crystal & symmetry & theory & relative energy of the rutile phase in the random-phase approximation [meV per atom] & magnitude of the RPA total-energy difference relative to the rutile phase [meV per atom] \\
\hline
H2Sr & Fm-3m & the RPA on a second structure type (on r²SCAN's orbitals) & 116 & 116 \\
PdIn2 & Fm-3m & the RPA on a second structure type (on r²SCAN's orbitals) & 199 & 199 \\
AuIn2 & Fm-3m & the RPA on a second structure type (on r²SCAN's orbitals) & 173 & 173 \\
PbF2 & Fm-3m & the RPA on a second structure type (on r²SCAN's orbitals) & 100 & 100 \\
Rh2As & Fm-3m & the RPA on a second structure type (on r²SCAN's orbitals) & 570 & 570 \\
cubic CdF2 & - & the RPA on a second structure type (on r²SCAN's orbitals) & 38 & 38 \\